Computed values

With optB88-vdW//rev-vdW-DF2, we obtain for the molybdenum (321) surface with adsorbed HCOO (cell cross-section 1.11 nm^2) a mean formation energy per adsorbate at 0.9 per nm², referenced to H2O(g), CH4(g) and H2(g) of -0.59 eV, a mean formation energy per adsorbate at 2.7 per nm², referenced to H2O(g), CH4(g) and H2(g) of -0.62 eV, a mean formation energy per adsorbate at 3.6 per nm², referenced to H2O(g), CH4(g) and H2(g) of -0.49 eV, a mean formation energy per adsorbate at 5.4 per nm², referenced to H2O(g), CH4(g) and H2(g) of -0.39 eV, a mean formation energy per adsorbate at 8.1 per nm², referenced to H2O(g), CH4(g) and H2(g) of 0.00 eV and a mean formation energy per adsorbate at 9.0 per nm², referenced to H2O(g), CH4(g) and H2(g) of 0.18 eV.
Calculations on the point defect B_i in OsAl in #221 (B at its preferred site, with 2 Al and 4 Os in its coordination shell) with r²SCAN yield a B vibrational energy ħω (lowest of three modes, frozen host lattice) of 80 meV, an energy quantum of the second-highest of the three localised boron vibrations with the host held fixed of 80 meV and a vibrational quantum hν of B in a rigid host (stiffest of three modes) of 114 meV.
With PBEsol, we obtain for Li on Au's site in Au in Fm-3m (remark: this method missed its lab check) a relaxation volume of -3.6 Å³, a rate of change of formation energy with (111) in-plane biaxial tensile strain of 25 meV/% and a slope of defect formation energy vs. axial tensile strain, uniaxial stress in the [100] direction of 3 meV/%.
Calculations on orthorhombic SiP in Cmc21 with RPBE//rev-vdW-DF2 (remark: not checked against measurements) yield a ΔG_f(200 °C) in the harmonic approximation, relative to solid Si and black P of -0.176 eV per atom, a ΔG_f(300 °C) in the harmonic approximation, relative to solid Si and black P of -0.176 eV per atom and a ΔG_f(400 °C) in the harmonic approximation, relative to solid Si and black P of -0.175 eV per atom.
Calculations on a gain peak (mostly the scissor of NH2 bonded to Si) in the infrared difference spectrum (after less before, reacting groups only, field normal to the surface, 20 cm-1 line width) of the step NH3(g) → NH2* + H* (at two bonded surface atoms (bare Si and bare Si)) on otherwise H-covered Si(110) (1.3 nm² cell) with r2SCAN+rVV10 (remark: the product may have lower forms) yield a ν̃_harm of 1564 cm-1.
Calculations on C40 NbSi2 with r2SCAN with spin–orbit coupling (remark: not checked against measurements) yield an electron-phonon coupling constant λ of 0.371, an electron–phonon transport coupling parameter λ_tr for current along a of 0.372, a transport electron-phonon coupling strength λ_tr for current along c of 0.333 and an Allen-Dynes logarithmic average phonon frequency of 28.1 meV.
Calculations on the point defect Ga_B in zinc-blende BP (neutral charge state) with r²SCAN yield an interatomic separation r(Ga-P) for the 4 P atoms closest to Ga of 2.19 Å and a Ga–P stretching force constant for the 4 nearest P neighbors of 13.2 eV/Å².
Calculations on the V_N-H_i associate in alpha-GaN (spin state with total moment 0 μB for defect charge +2 and 1 μB for defect charge +1) with DD-r2SCAN (remark: one charge is never the lowest (negative U); one vibration describes it poorly; such values missed their lab check) yield a Huang–Rhys factor S for relaxation in charge state +2 from the geometry of charge state +1 of 37, an effective vibrational quantum ħΩ at charge +2 along the generalized coordinate Q between charge states +2 and +1 of 34 meV, an effective vibrational quantum ħΩ at charge +1 along the generalized coordinate Q between charge states +2 and +1 of 42 meV and a photoluminescence linewidth at 0 K for recombination of a valence-band hole with the defect in charge state +1 of 0.49 eV.
With optB88-vdW//r2SCAN+rVV10, we obtain for a full inhibitor layer of trimethoxy(propyl)silane (bound by Si(nPr)(OMe)3 + H* → SiC5H13O2* + CH4O) on Cu2O(100) with 5.6 bridging OH per nm² (a model of copper's native oxide) (1.43 nm² cell, 2.1 molecules per nm²) (remark: r2SCAN+rVV10 missed its lab check on layers' densities and losses; this layer may not form) a mean reaction energy, ΔE_rxn, per molecule of -0.92 eV and an energy change on re-adsorption of the most loosely bound inhibitor molecule of -0.76 eV.
With DD-r2SCAN, we obtain for the point defect V_O in hexagonal La2O3 (O site type: 6 × La at mean 2.73 Å, spin polarization 1 μB at q = +1 and 0 μB at q = 0) (remark: such barriers missed their lab check, and real ones can be far lower) a height of the crossing point above the initial-state minimum in the configuration coordinate diagram, electron capture at q = +1 of 0.21 eV and an E_b (Marcus), electron capture, q = +1 of 0.20 eV.
Calculations on the band of the antisymmetric deformation of SiH3 bonded to Ge (4 modes per cell) at the reacting site after the step Si2H6(g) → SiH3* + SiH3* (at the two atoms of one dimer (bare Ge and bare Ge)) on otherwise H-covered Ge(001)-2×1 (2.6 nm² cell) with r2SCAN+rVV10 (remark: not checked against measurements; this method's intensities are noisy on Si and Ge, and weak ones by twofold or more; the product may have lower forms) yield an I_IR per cell (E ⊥ surface) of 9.6 km/mol.
With optB88-vdW//rev-vdW-DF2, we obtain for Ta(HCl)(NH)Cl3 on N-terminated ε-TaN(10-11) (remark: the same calculation in rev-vdW-DF2 missed its lab check; some starts fell apart, so it may be short-lived) a ΔE_f [Ta(s), HCl(g), NH3(g), H2(g) reference] of -7.34 eV.